Ga2SiTe (I-42d) was studied in r²SCAN, where its elongation of the equilibrium shape equals 1.08, its flatness of the equilibrium shape equals 1, its share of the equilibrium shape on its main form of face equals 32 %, its mean surface energy of the equilibrium shape equals 0.725 J/m², its formation energy of a 5 nm particle equals -0.052 eV per atom and its sphericity of the equilibrium shape equals 0.97.
Cu5Sn2Te7 (C2) was studied in r2SCAN+rVV10, where its elongation of the equilibrium shape equals 1.03, its flatness of the equilibrium shape equals 1, its share of the equilibrium shape on its main form of face equals 24 %, its mean surface energy of the equilibrium shape equals 0.531 J/m², its formation energy of a 5 nm particle equals -0.044 eV per atom and its sphericity of the equilibrium shape equals 0.95.
tetragonal ordered Cd₀.₅Zn₀.₅Se (#115) was studied in r2SCAN+rVV10, where its elongation of the equilibrium shape equals 1, its flatness of the equilibrium shape equals 1.02, its share of the equilibrium shape on its main form of face equals 67 %, its mean surface energy of the equilibrium shape equals 0.50 J/m², its formation energy of a 5 nm particle equals -0.659 eV per atom and its sphericity of the equilibrium shape equals 0.909.
tetragonal ordered CdSn₀.₅Si₀.₅As₂ (#82) was studied in r2SCAN+rVV10, where its elongation of the equilibrium shape equals 1.02, its flatness of the equilibrium shape equals 1, its share of the equilibrium shape on its main form of face equals 40 %, its mean surface energy of the equilibrium shape equals 0.76 J/m², its formation energy of a 5 nm particle equals -0.028 eV per atom and its sphericity of the equilibrium shape equals 0.95.
Ba5In5O12 (P-1) was studied in r²SCAN (remark: with most of the surface rearranged), where its elongation of the equilibrium shape equals 1.19, its flatness of the equilibrium shape equals 1.361, its share of the equilibrium shape on its main form of face equals 32 %, its mean surface energy of the equilibrium shape equals 0.51 J/m², its formation energy of a 5 nm particle equals -2.149 eV per atom and its sphericity of the equilibrium shape equals 0.87.
Within r²SCAN, tetragonal PdPt₈ (#139) is found to have an elongation of the equilibrium shape of 1, a flatness of the equilibrium shape of 1.02, a share of the equilibrium shape on its main form of face of 50 %, a mean surface energy of the equilibrium shape of 1.78 J/m², a formation energy of a 5 nm particle of 0.208 eV per atom and a sphericity of the equilibrium shape of 0.94.
Within r²SCAN, Ruddlesden-Popper Sr3Mo2O7 (I4/mmm) is found to have an elongation of the equilibrium shape of 1, a flatness of the equilibrium shape of 1.3, a share of the equilibrium shape on its main form of face of 38 %, a mean surface energy of the equilibrium shape of 1.101 J/m², a formation energy of a 5 nm particle of -2.576 eV per atom and a sphericity of the equilibrium shape of 0.89.
Within r2SCAN+rVV10, tetragonal Ti₃Si₂ (#127) is found to have an elongation of the equilibrium shape of 1, a flatness of the equilibrium shape of 1.04, a share of the equilibrium shape on its main form of face of 48 %, a mean surface energy of the equilibrium shape of 2.437 J/m², a formation energy of a 5 nm particle of -0.527 eV per atom and a sphericity of the equilibrium shape of 0.96.
tetragonal ZrGeSb (#129) was studied in r²SCAN, where its elongation of the equilibrium shape equals 1, its flatness of the equilibrium shape equals 1.337, its share of the equilibrium shape on its main form of face equals 37 %, its mean surface energy of the equilibrium shape equals 1.11 J/m², its formation energy of a 5 nm particle equals -0.461 eV per atom and its sphericity of the equilibrium shape equals 0.94.
Within r²SCAN, rhombohedral Sc₂N (#166) is found to have an elongation of the equilibrium shape of 1, a flatness of the equilibrium shape of 1.11, a mean surface energy of the equilibrium shape of 1.36 J/m² and a formation energy of a 5 nm particle of -1.229 eV per atom.
orthorhombic Ag₃Au₅ (#65) was studied in r2SCAN+rVV10, where its elongation of the equilibrium shape equals 1, its flatness of the equilibrium shape equals 1, its mean surface energy of the equilibrium shape equals 1.293 J/m², its formation energy of a 5 nm particle equals 0.109 eV per atom and its sphericity of the equilibrium shape equals 0.95.
orthorhombic V₃Mn₄Al (#47) was studied in r²SCAN, where its elongation of the equilibrium shape equals 1.05, its flatness of the equilibrium shape equals 1.01, its mean surface energy of the equilibrium shape equals 2.102 J/m², its formation energy of a 5 nm particle equals -0.063 eV per atom and its sphericity of the equilibrium shape equals 0.95.
orthorhombic Sr₂Mn₂O₅ (#55) was studied in r2SCAN+rVV10, where its elongation of the equilibrium shape equals 1.01, its flatness of the equilibrium shape equals 1.06, its share of the equilibrium shape on its main form of face equals 23 %, its mean surface energy of the equilibrium shape equals 1.447 J/m², its formation energy of a 5 nm particle equals -2.565 eV per atom and its sphericity of the equilibrium shape equals 0.96.
tetragonal UCu₂Si₂ (#139) was studied in r²SCAN, where its elongation of the equilibrium shape equals 1, its flatness of the equilibrium shape equals 1.19, its mean surface energy of the equilibrium shape equals 1.575 J/m², its formation energy of a 5 nm particle equals -0.233 eV per atom and its sphericity of the equilibrium shape equals 0.94.
Within r²SCAN, tetragonal ZrSnTe (#129) is found to have an elongation of the equilibrium shape of 1, a flatness of the equilibrium shape of 1.964, a share of the equilibrium shape on its main form of face of 44 %, a mean surface energy of the equilibrium shape of 0.58 J/m², a formation energy of a 5 nm particle of -0.655 eV per atom and a sphericity of the equilibrium shape of 0.84.
Within r²SCAN, Ruddlesden-Popper BaLa₂Fe₂O₇ is found to have an elongation of the equilibrium shape of 1, a flatness of the equilibrium shape of 1.04, a share of the equilibrium shape on its main form of face of 24 %, a mean surface energy of the equilibrium shape of 1.103 J/m², a formation energy of a 5 nm particle of -2.716 eV per atom and a sphericity of the equilibrium shape of 0.94.
Within r2SCAN+U, NiWO4 (P2/c) is found to have an elongation of the equilibrium shape of 1.13, a flatness of the equilibrium shape of 1.25, a share of the equilibrium shape on its main form of face of 25 %, a mean surface energy of the equilibrium shape of 0.94 J/m², a formation energy of a 5 nm particle of -1.858 eV per atom and a sphericity of the equilibrium shape of 0.92.
Within r²SCAN, Zr4Al3 (P6/mmm) is found to have an elongation of the equilibrium shape of 1, a flatness of the equilibrium shape of 1, a share of the equilibrium shape on its main form of face of 24.8 %, a mean surface energy of the equilibrium shape of 1.95 J/m², a formation energy of a 5 nm particle of -0.219 eV per atom and a sphericity of the equilibrium shape of 0.98.
orthorhombic Hf₄SiC₂ (#63) was studied in r²SCAN, where its elongation of the equilibrium shape equals 1.1, its flatness of the equilibrium shape equals 1.029, its share of the equilibrium shape on its main form of face equals 53 %, its mean surface energy of the equilibrium shape equals 2.08 J/m², its formation energy of a 5 nm particle equals -0.625 eV per atom and its sphericity of the equilibrium shape equals 0.89.
Within r²SCAN, rhombohedral Ca₄Se₃ (#166) is found to have an elongation of the equilibrium shape of 1.01, a flatness of the equilibrium shape of 1, a mean surface energy of the equilibrium shape of 0.44 J/m² and a formation energy of a 5 nm particle of -1.829 eV per atom.
Within r2SCAN+rVV10, monoclinic KTlCO₃ (#15) (remark: with most of the surface rearranged) is found to have an elongation of the equilibrium shape of 1, a flatness of the equilibrium shape of 1.39, a share of the equilibrium shape on its main form of face of 25 %, a mean surface energy of the equilibrium shape of 0.36 J/m², a formation energy of a 5 nm particle of -1.544 eV per atom and a sphericity of the equilibrium shape of 0.91.
Within r²SCAN, tetragonal TaPt₈ (#139) is found to have an elongation of the equilibrium shape of 1.15, a flatness of the equilibrium shape of 1, a share of the equilibrium shape on its main form of face of 47.9 %, a mean surface energy of the equilibrium shape of 1.96 J/m², a formation energy of a 5 nm particle of -0.204 eV per atom and a sphericity of the equilibrium shape of 0.94.
trigonal Zr₆N (#162) was studied in r²SCAN, where its elongation of the equilibrium shape equals 1.13, its flatness of the equilibrium shape equals 1, its share of the equilibrium shape on its main form of face equals 31 %, its mean surface energy of the equilibrium shape equals 1.794 J/m², its formation energy of a 5 nm particle equals -0.283 eV per atom and its sphericity of the equilibrium shape equals 0.96.
Within r²SCAN, monoclinic Mo₂P₃ (#12) is found to have an elongation of the equilibrium shape of 1.09, a flatness of the equilibrium shape of 1.216, a share of the equilibrium shape on its main form of face of 33 %, a mean surface energy of the equilibrium shape of 1.40 J/m², a formation energy of a 5 nm particle of -0.356 eV per atom and a sphericity of the equilibrium shape of 0.90.
InIr2O6 (P21/m) was studied in r²SCAN, where its elongation of the equilibrium shape equals 1.092, its flatness of the equilibrium shape equals 1.33, its share of the equilibrium shape on its main form of face equals 27 %, its mean surface energy of the equilibrium shape equals 1.33 J/m², its formation energy of a 5 nm particle equals -0.934 eV per atom and its sphericity of the equilibrium shape equals 0.91.
Within r²SCAN, tetragonal Sc₃TiNi₄ (#123) is found to have an elongation of the equilibrium shape of 1.04, a flatness of the equilibrium shape of 1, a mean surface energy of the equilibrium shape of 1.55 J/m², a formation energy of a 5 nm particle of -0.248 eV per atom and a sphericity of the equilibrium shape of 0.92.
trigonal Ca₄Bi₂O₉ (#165) was studied in r2SCAN+rVV10, where its elongation of the equilibrium shape equals 1, its flatness of the equilibrium shape equals 1.2, its share of the equilibrium shape on its main form of face equals 27 %, its mean surface energy of the equilibrium shape equals 1.23 J/m², its formation energy of a 5 nm particle equals -2.172 eV per atom and its sphericity of the equilibrium shape equals 0.95.
hexagonal Hf₅Al₃C (#193) was studied in r2SCAN+rVV10, where its elongation of the equilibrium shape equals 1.07, its flatness of the equilibrium shape equals 1, its share of the equilibrium shape on its main form of face equals 31 %, its mean surface energy of the equilibrium shape equals 2.21 J/m², its formation energy of a 5 nm particle equals -0.223 eV per atom and its sphericity of the equilibrium shape equals 0.97.
orthorhombic Pr₆SiN₄ (#63) was studied in r²SCAN, where its elongation of the equilibrium shape equals 1.14, its flatness of the equilibrium shape equals 1.06, its share of the equilibrium shape on its main form of face equals 45 %, its mean surface energy of the equilibrium shape equals 0.94 J/m², its formation energy of a 5 nm particle equals -1.084 eV per atom and its sphericity of the equilibrium shape equals 0.90.
Within r²SCAN, double perovskite Sr₂CdTeO₆ is found to have an elongation of the equilibrium shape of 1.03, a flatness of the equilibrium shape of 1.02, a share of the equilibrium shape on its main form of face of 29 %, a mean surface energy of the equilibrium shape of 1.21 J/m², a formation energy of a 5 nm particle of -2.043 eV per atom and a sphericity of the equilibrium shape of 0.95.
Within r²SCAN, TiMnPt2 (P4/mmm) is found to have an elongation of the equilibrium shape of 1.03, a flatness of the equilibrium shape of 1, a mean surface energy of the equilibrium shape of 1.87 J/m², a formation energy of a 5 nm particle of -0.640 eV per atom and a sphericity of the equilibrium shape of 0.92.
Within r²SCAN, tetragonal Nb₄CrSi₃ (#140) is found to have an elongation of the equilibrium shape of 1, a flatness of the equilibrium shape of 1.05, a share of the equilibrium shape on its main form of face of 33 %, a mean surface energy of the equilibrium shape of 2.398 J/m², a formation energy of a 5 nm particle of -0.356 eV per atom and a sphericity of the equilibrium shape of 0.98.